Task: estimate the HSE06 result for a neutral Pd vacancy in Ca2Pd2Cu (Immm) (30-atom cell).
Answer: density of states N(E) averaged over approximately E<sub>F</sub> ± 0.4 eV 0.296 states/eV per atom

Q: What does r2SCAN+rVV10 give for alpha-TiCl3 (R-3) (remark: doubtful: the run may have ended in a false, metastable or unconverged electronic or spin state)?
A: The density of states N(E) averaged over approximately E<sub>F</sub> ± 0.2 eV is 0.687 states/eV per atom and the electron spin polarization in an energy window around E<sub>F</sub> is 100 %.